[DFT-LDA] orthorhombic SnCu2Te3(010) surface (space group Imm2), 6.4 Å thick film: workfunction = 4.93 eV